Mg4IrPtIn2 [P-6m2, No. 187], (11-20)-oriented surface, 11.5 Å thick; HSE12; average DOS within approximately ±0.2 eV of the Fermi level 0.442 states/eV per atom
Ta2NbAl2, (100) thin film, thickness t ≈ 14 Å (ordered-cell indices); WC; average DOS within approximately ±0.2 eV of the Fermi level 0.632 states/eV per atom
Nb2WCrC2 [P4mm, No. 99]; HISS; average DOS within approximately ±0.2 eV of the Fermi level 0.434 states/eV per atom
Mg8ScPt6 [R-3], (10-11) surface, 12.3 Å film; optB88-vdW; average DOS within approximately ±0.2 eV of the Fermi level 0.403 states/eV per atom
LaPt [Fm-3m, No. 225]; HSE; average DOS within approximately ±0.2 eV of the Fermi level 0.462 states/eV per atom; average electron speed at the Fermi level 8.021 10⁵ m/s
WRh3 [Pmmn, No. 59], (100)-oriented surface, 4.3 Å thick; HISS; average DOS within approximately ±0.2 eV of the Fermi level 0.702 states/eV per atom
PtAu4Cu5 [P4/mmm, No. 123], (101)-oriented surface, 11.0 Å thick; r²SCAN+rVV10+SOC (remark: doubtful); average DOS within approximately ±0.2 eV of the Fermi level 0.398 states/eV per atom
PtAl3 [Pnma, No. 62], (100)-oriented surface, 10.2 Å thick; AM05; average DOS within approximately ±0.2 eV of the Fermi level 0.365 states/eV per atom
Rh2B, (001) thin film, approximately 8 Å thick; GGA-PBEsol; average DOS within approximately ±0.2 eV of the Fermi level 1.056 states/eV per atom
SrPd2GaSi [P4/nmm, No. 129], (100)-oriented surface, 6.4 Å thick; HSE03; average DOS within approximately ±0.2 eV of the Fermi level 0.480 states/eV per atom
SrZn [Pnma, No. 62], (001)-oriented surface, 15.5 Å thick; r²SCAN; average DOS within approximately ±0.2 eV of the Fermi level 0.810 states/eV per atom
Sc3Zr [P4/mmm, No. 123], (110)-oriented surface, 4.5 Å thick; HSEsol; average DOS within approximately ±0.2 eV of the Fermi level 1.154 states/eV per atom